Calculations on the (111) surface of antifluorite Rb2Se [Fm-3m] (4.6 Å film) with GGA-PBE yield an electron affinity of 1.37 eV. With DFT-LDA, we obtain for a (001) slab of NbYO4 [P2/c] (10.6 Å film) an electron affinity of 4.11 eV.